1. amorphous indium zinc oxide with an atomic In:Zn ratio of 5:1, O atom (bonded to 4 In; 2.95 Å from the defect) at an O vacancy holding one H (charge +1; as H on metal; the missing O was bonded to 3 In; nearest metals In at 2.0 Å, In at 2.3 Å, In at 2.3 Å, Zn at 3.0 Å and In at 3.4 Å): HSE06 on r²SCAN geometries (remark: such values missed their lab check; a learned potential made the glass) NQCC C_Q for ¹⁷O -2.48 MHz
2. isolated W adatom on strained Ag(111) (in-plane εxx = εyy = −1.5%): r²SCAN+rVV10 nearest-neighbour distance to Ag at the preferred adsorption site 2.76 Å, height above the topmost atom of the clean surface at the most stable adsorption site 2.15 Å, QTAIM (Bader) charge at the minimum-energy site 0.25 e, Hirshfeld spin moment (absolute value) of the adsorbed atom at its global-minimum adsorption site 4.40 μ_B, energy in the hcp hollow less that in the fcc hollow 0.014 eV
3. clean Pt(111), ordered monolayer of the phosphonic acid C11H25O4P (R-PO(OH)2 → RPO3H* + ½ H2, R = 11-hydroxyundecyl), 3.75 molecules/nm², 1 per cell: rev-vdW-DF2 (remark: this kind of calculation missed its lab check; such changes were mostly too negative) work function shift ΔΦ on coating -1.34 eV
4. a-InGaZnO (In:Ga:Zn = 3:1:1), O atom (bonded to 2 In, 1 Ga and 1 Zn; 3.23 Å from the defect) at an O vacancy with one H 2.9 Å away (charge -1; as H on metal; the missing O was bonded to 2 In, 1 Ga and 1 Zn; the metals nearest to the vacant site are Ga at 1.4 Å, In at 2.0 Å, In at 2.2 Å, Zn at 2.4 Å and Ga at 3.2 Å): r²SCAN (remark: such values missed their lab check; a learned potential made the glass; the structure isn't a minimum in HSE06; it may ionize in a larger cell; metals trap two of the electrons, and in HSE06 such forms are almost never as stable as charge +1) NQCC C_Q for ¹⁷O 3.27 MHz, EFG tensor asymmetry 0.67
5. reaction Mo((CH3)3CN)2(N(CH3)2)2* → Mo((CH3)3CN)2(CH3NCH2)(N(CH3)2)* + H* on Si-terminated tetragonal MoSi2(112) precovered with 4.8 Cl per nm², periodic surface cell of 1.65 square nanometres: RPBE//rev-vdW-DF2 (remark: the surface itself rearranges; the layer rearranges into a higher form than its reference, and a lower one may exist; any barrier to entering the layer is left out) TS energy vs. gas-phase reactant 5.65 eV
6. Cu(P(CH3)3)(acac) adsorbed on Al-terminated θ-CuAl2(001) precovered with 15.9 Al per nm², 1.83 nm² cell, acac: acetylacetonate: rev-vdW-DF2 (remark: this method missed its lab check on clean surfaces; an adsorbed state may be short-lived) surface binding energy of the adsorbate, Eb (negative if bound) -2.80 eV
7. In2O3 (amorphous), O atom (bonded to 4 In at 2.09 to 2.39 Å), quenched, defect-free, sample ID 5: LAK on r²SCAN geometries (remark: such values missed their lab check; a learned potential made the glass) NQCC C_Q for ¹⁷O 3.45 MHz
8. clean Pd(111), ordered monolayer of the carboxylic acid C9H18O2 (R-COOH → RCOO* + ½ H2, R = octyl), 3.81 molecules/nm², 1 per cell: rev-vdW-DF2 (remark: this kind of calculation missed its lab check; r2SCAN+rVV10's magnetism here may be an artefact) monolayer height, measured from the uncoated surface's highest atom to the molecules' highest atom with H omitted 9.4 Å